Simulation summary

1. a-HfO2 (6.7 OH/nm²), reaction O-H* + Hf(NMe2)4 → O-Hf(NMe2)3* + HNMe2 (Hf(NMe2)4 = tetrakis(dimethylamido)hafnium) at a full inhibitor layer of hexanethiol (bound by HexSH + OH* → C6H13S* + H2O; 4.2 per nm²), less one molecule per cell,, supercell area of 1.19 nm²: HSE06-D3(BJ)//r2SCAN+rVV10 (remark: not checked against measurements; one patch of a glass that a learned potential made; the top may be a constrained point on the way into the layer) transition-state energy (relative to the separated reactants) 0.62 eV, shift of the transition-state energy by the inhibitor (inhibited less uninhibited surface, each at its best site) 2.67 eV